Calculated properties

BaNi2PAs [P4mm, No. 99], magnetic moments reversed on every other (100) plane by DFT-PBE -> density ρ 6.179 g/cc, average nearest-neighbour interatomic distance 2.518 Å